Computed values

crystal  space group  case  theory  result
Ti8Cd2CuAg  Pmm2  -  DFT-PBEsol  formation energy per atom -0.07 eV/atom
YFePd6  P4/mmm  neutral Fe vacancy, 32-atom cell  DFT-r2SCAN  average outward breathing displacement of the defect's nearest neighbours 0.010 Å; maximum host-atom displacement 0.057 Å